Simulation summary

Within transition-state theory with Eckart tunneling on PW6B95-D3(BJ)//ωB97X-D3(BJ), the gas-phase reaction Ru(tmm)(CO)2 + Si(OH)(CH3)(OSiH3)2 → RuH(OSi(CH3)(OSiH3)2)(tmm)(CO)2 (second reactant: a molecular model of a silanol beside a methyl; surface modeled: a low-k organosilicate; tmm: trimethylenemethane) (remark: not checked against measurements; in ωB97M-V at 300 °C it's limited by the product's own Gibbs energy, so only an upper bound; the pair has a much lower bound form, so the molecule may stay on the site instead; a species has a lower, rearranged form; needs a change of spin, so may be far slower; a species is a high-lying triplet, not what would really form) is found to have a log10 k (k in cm³ molecule⁻¹ s⁻¹, 100 °C, singlet path, high-pressure limit) of -36.5, a log10 k (k in cm³ molecule⁻¹ s⁻¹, 200 °C, singlet path, high-pressure limit) of -32.0, a log10 k (k in cm³ molecule⁻¹ s⁻¹, 300 °C, singlet path, high-pressure limit) of -29.0 and a log10 k (k in cm³ molecule⁻¹ s⁻¹, 400 °C, singlet path, high-pressure limit) of -26.8. A free-standing 2.9 nm thick (100) film of CuAl2 (I4/mcm) (29 atomic layers, both faces Al-terminated and cut 1.09 Å above the next Al layer) was studied in RPBE on rescaled r2SCAN geometries (remark: not checked against measurements), where its formation energy per atom relative to the bulk compound at 0 K (chemical potential of excess atoms taken from aluminum metal) equals 0.069 eV/atom and its nominal-area surface energy γ (0 K, excess atoms at the chemical potential of bulk Al metal) equals 1.07 J/m². a near-interface O vacancy with H incorporated in an amorphous Al2O3/bixbyite In2O3(001) stack (0.0 Å from interface 1, on the bixbyite In2O3 side) was studied in HSE06 (remark: one site in one model; the passivant doesn't stay bonded at the defect; a nearby site is lower; a lower state of another sort isn't counted; not checked against measurements), where its binding energy (positive if bound) relative to interstitial H 7.3 Å into the bixbyite In2O3 (Fermi level at the VBM of bixbyite In2O3) equals -0.19 eV and its binding energy (positive if bound) relative to interstitial H 7.3 Å into the bixbyite In2O3 (Fermi level at mid-gap of bixbyite In2O3) equals -0.19 eV. Within r2SCAN+rVV10, a Si atom (in C2H6ClSi; bonded to 2 C and Cl, and to Co of the surface) of reacted SiMe2Cl2 (split into C2H6ClSi (on Co) and Cl (on Co and Si)) on bare CoSi2(111), ending in a Si-Co-Si trilayer (coverage 0.91 per nm²) (remark: other products may be lower) is found to have a bond length d(Si-C) of 1.88 Å, a bond length d(Si-Cl) of 2.12 Å, a Si–Co bond length to the surface of 2.39 Å and a z − z(top heavy atom of the adsorbate-free surface) of 2.0 Å.